GaRhNiLaSb (P4/nmm) by DFT (r2SCAN) → volume 19.7 Å³/atom
NpIn₂CoO₈ (C2/m) by r²SCAN+U → volume 12.7 Å³/atom